DFT results

When a neutral tin vacancy (V_Sn) in Ca-Rh-Sn compound Ca3Rh4Sn4 [I-43m] (Sn-rich) is calculated with r²SCAN, the formation energy is 2.6 eV. We ran r2SCAN+rVV10 on a neutral gallium vacancy (V_Ga) in SrGa2As2 (strontium gallium arsenide) [P2/m] (Ga-rich) and found that its formation energy is 2.1 eV. We ran r²SCAN on a neutral oxygen vacancy (V_O) in Pt2Tl2O7 pyrochlore (O-rich) and found that its formation energy is 2.0 eV. We ran r2SCAN+rVV10 on a neutral Pd vacancy in Pd2S3 [Pmmn] (Pd-rich) and found that its formation energy is 1.5 eV. When a neutral mercury vacancy (V_Hg) in ordered HgSe0.75S0.25 [Pmn21] (Hg-rich) is calculated with r2SCAN+rVV10, the formation energy is 1.7 eV. We ran r2SCAN+rVV10 on a neutral oxygen vacancy (V_O) in InNbTe2O8 [Pca21] (O-rich) and found that its formation energy is 3.4 eV. We ran r²SCAN on a neutral oxygen vacancy (V_O) in Zn2Ag2TeO6 [C2/m] (O-rich) and found that its formation energy is 2.2 eV. We ran r²SCAN on a neutral nitrogen vacancy (V_N) in Ti8C3N2 [C2/m] (N-rich) and found that its formation energy is 4.8 eV. When a neutral Pd vacancy in ScPd [Pm-3m] (Pd-rich) is calculated with r²SCAN, the formation energy is 2.1 eV. When a neutral S vacancy in MgMo3S4 [P-1] (S-rich) is calculated with r²SCAN, the formation energy is 3.4 eV. When a neutral selenium vacancy (V_Se) in Ga5As3Se3 [Pmm2] (Se-rich) is calculated with r²SCAN, the formation energy is 2.0 eV. We ran r²SCAN on a neutral oxygen vacancy (V_O) in 2H delafossite GaCuO2 (O-rich) and found that its formation energy is 5.0 eV. We ran r²SCAN on a neutral Ca vacancy in Ca4Bi2O [I4/mmm] (Ca-rich) and found that its formation energy is 3.1 eV. We ran r²SCAN on a neutral copper vacancy (V_Cu) in Sc4CuS2 (scandium copper sulfide) [Cmcm] (Cu-rich) and found that its formation energy is 1.4 eV. When a neutral gadolinium vacancy (V_Gd) in GdScO3 (gadolinium scandium oxide) [Pnma] (Gd-rich) is calculated with r²SCAN, the formation energy is 12.7 eV. When a neutral niobium vacancy (V_Nb) in Nb2AlB6 (niobium aluminum boride) [P6/mmm] (Nb-rich) is calculated with r²SCAN, the formation energy is 1.6 eV.